{"formula": "Sc5AgS8", "sg": "F-43m", "xc": "r2SCAN+SOC", "energy of formation [eV per atom]": -1.98}